Calculated properties

formula, symmetry, system, functional, remark, result
"Si(100)-(2×1), with one F on each dimer atom", -, "one impact of a neutral 35 eV Ar atom, incident along the normal, aimed at a point 0.1 Å from the highest atom, which is F, on a line that passes 0.11 Å from F 1.5 Å above the top and 0.60 Å from Si at the top, slab at 0 K, at the moment of the greatest force on the projectile", r2SCAN molecular dynamics, "one trajectory, not a mean", net force on the projectile 40.1 eV/Å; projectile–nearest F distance 1.41 Å; depth of the incident particle beneath the highest host atom (negative when above) -2.56 Å; projectile kinetic energy 10.48 eV
α-quartz SiO2, P3221, "Zr on Si's site next to interstitial H, net spin 1 μB at charge 0 and 0 μB at charge -1, in a metastable form at charge 0", DFT-HSE06, one charge is never the lowest (negative U), "configuration coordinate displacement ΔQ for the 0/-1 transition 4.23 amu^½ Å; max. atomic displacement, 0/-1 1.05 Å"
"SiBr₄ + SiF₂ → SiBr₃SiBrF₂ (insertion, gas phase)", -, -, PW6B95-D3(BJ)//ωB97X-D3(BJ), -, ΔH_rxn at 298 K -139.0 kJ/mol
rutile titanium dioxide, -, "complex formed by Ti-site Al and Ti-site Mg, charge 0, spin 1/2, about C1 symmetry, nucleus: Mg with 6 O at 1.99 to 2.29 Å, part of the defect, 2.98 Å from the atom with the most spin", DFT-HSE06, "a lower, rearranged state exists; the isotropic part lacks core polarization", isotropic hyperfine constant a(²⁵Mg) 0.12 MHz; anisotropic ²⁵Mg hyperfine coupling constant b (A∥ = a + 2b) -0.45 MHz
clean Ta(110) surface, -, "Si atom (bonded to N and 3 C) of intact adsorbed SiMe3(NMe2), at a coverage of 0.81/nm²", r2SCAN+rVV10, -, Si–N bond length 1.83 Å; distance from Si to its nearest bonded C neighbour 1.86 Å; maximum Si–C bond length 1.87 Å; height above the topmost non-hydrogen atom of the adsorbate-free surface 3.7 Å
"SnSSe (Se-Sn-S upward) on PtSe₂, AbC BaC stacked heterobilayer", -, "bottom-up stacking notation, uppercase anions, strained into a commensurate 1×1 cell", HSE06-D3(BJ) on r2SCAN+rVV10 geometries, "not checked against measurements; sensitive to the layer spacing, which this method didn't relax", energy measured from that of the AbC AcB stacking sequence -1.19 meV per unit cell
"amorphous Si2N2O with 1.7 NH2, 3.4 OH and 3.4 NH per nm²", -, "etch step (*N)(*O)2SiF + HF(g) + HF(g) → (*N)(*O)SiF2 + *OH + HF(g) (HF breaking the Si-O back bond, with a second HF as the proton's relay), at the Si that starts bonded to F at 1.59, O at 1.62, O at 1.62 and N at 1.70 Å, whose 1.62 Å bond breaks, 1.18 nm² cell", transition-state theory on HSE06-D3(BJ)//r2SCAN+rVV10, "r2SCAN+rVV10 missed its lab check on barriers; its edge-sharing tetrahedra may be unusually reactive; one patch of a glass that a learned potential made; one site of one small amorphous model; the surface is metastable, as it has a lower form", log10 of the rate constant in s⁻¹ for reaction from the adsorbed state at 25 °C -9.3; log10 of the rate constant in s⁻¹ for reaction from the adsorbed state at 250 °C -0.2; log10 of the rate constant in s⁻¹ for reaction from the adsorbed state at 600 °C 4.7
ZrSiO4, I41/amd, "P on Si's site next to Y on Zr's site, charge +1, spin 1/2, about Cs symmetry, nucleus: O with 1 Si at 1.69 Å, 1 Zr at 2.28 Å and 1 Y at 2.50 Å, with the most spin", DFT-HSE06, -, p-projected spin magnetization within the atom's PAW sphere 0.596 electrons
diamond (carbon), -, "complex formed by substitutional Be and substitutional Si, charge state -1, total spin 1/2, approximate point group C3v", r2SCAN on HSE06 geometries, -, net unpaired spin on all beryllium atoms combined 0.23 electrons; net unpaired spin on all carbon atoms combined 0.48 electrons; net unpaired spin on all silicon atoms combined 0.29 electrons
"I-covered Ge(100) at 12.5 I atoms/nm², starting from the clean p(2×2) buckled-dimer surface", -, "periodic surface cell, 1.28 nm² in area", r2SCAN+rVV10, "a lower structure may exist; a rebuilt layer, which a real surface needn't reach", "average Bader charge, before surface modification, on surface Ge atoms that receive 1 added I -0.04 e; Q_Bader (mean, after modification) of surface Ge bonded to 1 added I 0.19 e; avg. Ge-Ge back bond length, surface before modification, intact bonds, surface Ge with 1 added I 2.501 Å; mean interatomic distance along intact Ge–Ge back bonds in the modified surface, for surface Ge binding 1 added I 2.486 Å"
rupture of the Si–O linkage of Si(OSiH₃)(OH)₂-OH (a molecular model of SiO₂) on attack by HF together with HCl in water, -, "associative reaction path, 1 M etchant as a preformed complex, 3 added explicit waters", ωB97M-V/SMD//B3LYP-D4, this method missed its lab check, "electronic energy of the pre-reaction complex with respect to the separated reactants -49.2 kJ/mol; electronic energy ΔE of transition state 1 (3 hydrogen transfers and Si–F bond formation) referenced to the free reactants -11.7 kJ/mol; relative electronic energy of the first intermediate (adduct, separated reactants = 0) -64.4 kJ/mol; ΔE_elec of INT2 (adduct) vs. separated reactants -64.1 kJ/mol; TS2 electronic energy (Si-O bond breaks, vs. free reactants) -60.7 kJ/mol; electronic energy ΔE of the product complex referenced to the free reactants -84.1 kJ/mol"
PF₃ surface species on a Mo₅Si₃(110) slab with silicon termination, -, -, detailed balance with unit sticking on optB88-vdW//rev-vdW-DF2, the same calculation in rev-vdW-DF2 missed its lab check on binding energies, log10 of the rate constant for desorption in s⁻¹ at 200 °C 4.4; log10 of the rate constant for desorption in s⁻¹ at 300 °C 6.4; log10 of the rate constant for desorption in s⁻¹ at 400 °C 7.9
amorphous Ga-Zn oxide (Ga:Zn = 2:1), -, "defect-free, quenched sample 6", r2SCAN ΔSCF, such values missed their lab check; a learned potential made the glass, "change in the mean core-level separation E_b(O 1s) − E_b(Ga 2p) compared with the β-Ga₂O₃ crystal -0.12 eV; shift in mean XPS binding energy difference (O 1s − Zn 2p), referenced to crystalline ZnO 0.00 eV"
IGZO, No. 10, "complex formed by Zn-site Mg and a vacancy on the In sublattice, cation-ordered structure, In site coordinated by 6 O, average distance 2.19 Å, total magnetic moment 1 μB for q = 0 and 2 μB for q = -1, metastable configuration for q = 0", DD-r2SCAN, the same atoms are lower as another defect; may be a broken-symmetry spin state; the pair isn't bound at some charges, "configuration coordinate displacement ΔQ for the 0/-1 transition 3.27 amu^½ Å; max. atomic displacement, 0/-1 0.25 Å"
"Ru(0001), with a quarter layer of O in hcp hollows (2×2)", -, "Br atom (bonded to 3 Ru of the surface) of reacted TiBr4 (split into Br3Ti (on O and Ru) and Br (on Ru)), coverage 0.99 per nm²", r2SCAN+rVV10, other products may be lower, shortest adsorbate–surface Br–Ru distance 2.58 Å; d_max(Br–Ru) to the surface 2.65 Å; height above the topmost non-hydrogen atom of the adsorbate-free surface 1.0 Å
argutite (germanium dioxide), -, "Ge-site Ir, charge +1, spin 1, approx. D2h", DD-PBE0 on HSE06 geometries, -, net unpaired spin on all germanium atoms combined 0.00 electrons; net unpaired spin on all iridium atoms combined 1.17 electrons; net unpaired spin on all oxygen atoms combined 0.84 electrons